Simulation summary

SnV4O12 in R-3 by HSE06 => computed minimum direct energy gap 3.35 eV, computed band gap with SOC 3.30 eV
Hf₂N₂Te in P-3m1, No. 164, (10-12) facet by PBEsol => E_vac − E_F 4.6 eV
Na₄Li₃Ba₈AgTe₈F₈ in P-42m, No. 111, (112) facet by r²SCAN+rVV10 => surface energy γ 0.6 J/m^2
BiIn₂Te₄ in I4/m, No. 87 by r²SCAN+rVV10 => magnetization M 0.0 μB per atom